{"formula": "amorphous Al2O3 with 7.2 OH per nm²", "case": "C atom (bonded to H, O and 2 C; one of 4 alike) of intact adsorbed Hf(OiPr)4, coverage 0.45 per nm²", "xc": "r2SCAN ΔSCF on r2SCAN+rVV10 geometries", "remark": "its lab check passed, but had no case like this; one small patch, and a learned potential made the glass; the surface is metastable, as it has a lower form", "core-level C 1s binding energy (from the vacuum level of the adsorbate-free surface, calibrated to one measured line) [eV]": 290.97}
{"formula": "bare GaN(10-10) surface", "case": "C atom (bonded to O and Mo, and to N of the surface) of intact adsorbed Mo(CO)6, θ = 1.01 nm⁻²", "xc": "r2SCAN ΔSCF on r2SCAN+rVV10 geometries", "remark": "its lab check passed, but had no case like this; less sure, as electrons probably drifted into a level that the hole pulls down", "core-level C 1s binding energy (from the vacuum level of the adsorbate-free surface, calibrated to one measured line) [eV]": 291.73}
{"formula": "hydroxylated monoclinic HfO2(-111), with 2.3 terminal OH, 2.3 bridging OH and 2.3 H2O per nm²", "case": "C atom (in C9H17N2Zr; bonded to 3 H and N; one of 4 alike) of the adsorbed product of the step O-H* + ZrCp(NMe2)3 → O-Zr(C5H5)(NMe2)2* + HNMe2, coverage 0.76 per nm²", "xc": "r2SCAN ΔSCF on r2SCAN+rVV10 geometries", "remark": "its lab check passed, but had no case like this; the product may have lower forms", "core-level C 1s binding energy (from the vacuum level of the adsorbate-free surface, calibrated to one measured line) [eV]": 290.04}
{"formula": "α-cristobalite SiO2(101) with 4.9 single silanols per nm²", "case": "C atom (in C2H6AlO; bonded to 3 H and Al) of the adsorbed product of the step O-AlMe2* + N2O → O-AlMe(OMe)* + N2 (earlier: AlMe3 monomer binds at O-H and loses Me as CH4), coverage 0.61 per nm²", "xc": "r2SCAN ΔSCF on r2SCAN+rVV10 geometries", "remark": "its lab check passed, but had no case like this; the product may have lower forms", "core-level C 1s binding energy (from the vacuum level of the adsorbate-free surface, calibrated to one measured line) [eV]": 289.09}
{"formula": "bare NiSi(010), in the setting Pnma, whose b is the shortest axis", "case": "C atom (bonded to 3 H and Si; one of 2 alike) of intact adsorbed SiMe2Cl2, coverage 0.89 per nm²", "xc": "PBEsol ΔSCF on r2SCAN+rVV10 geometries", "remark": "its lab check passed, but had no case like this; the thin slab distorts; the surface is metastable, as it has a lower form; at best metastable, as a reacted form is lower; the hole is probably overscreened in this small cell", "core-level C 1s binding energy (from the Fermi level, calibrated to one measured line) [eV]": 284.95}
{"formula": "bare AlN(10-10)", "case": "C atom (bonded to 2 H, C and Al; one of 2 alike) of intact adsorbed AlEt3, coverage 1.08 per nm²", "xc": "r2SCAN ΔSCF on r2SCAN+rVV10 geometries", "remark": "its lab check passed, but had no case like this; partly dissociated, with a bond stretched by over 18%; at best metastable, as a reacted form is lower", "core-level C 1s binding energy (from the vacuum level of the adsorbate-free surface, calibrated to one measured line) [eV]": 288.58}
{"formula": "bare β-Si3N4(0001)", "case": "C atom (in C12H9Co2O6; bonded to 3 H and C; one of 3 alike) of reacted dicobalt hexacarbonyl tert-butylacetylene (split into C12H9Co2O6 (on N and Si) and H (on N)), coverage 0.67 per nm²", "xc": "PBEsol ΔSCF on r2SCAN+rVV10 geometries", "remark": "its lab check passed, but had no case like this; the surface is metastable, as it has a lower form; other products may be lower", "core-level C 1s binding energy (from the vacuum level of the adsorbate-free surface, calibrated to one measured line) [eV]": 289.85}
{"formula": "bare Ru(0001)", "case": "C atom (bonded to N and 3 C; C-N 1.47 Å, C-C 1.53 Å) of intact adsorbed Mo(NtBu)2(NMe2)2, coverage 0.63 per nm²", "xc": "RPBE ΔSCF on r2SCAN+rVV10 geometries", "remark": "its lab check passed, but had no case like this; partly dissociated, with a bond stretched by over 18%", "core-level C 1s binding energy (from the Fermi level, calibrated to one measured line) [eV]": 285.99}